First-principles data

Q: What does r2SCAN give for tetragonal TaKP$_{2}$ [#122]?
A: The ΔE$_{f}$ is -0.42 eV atom⁻¹.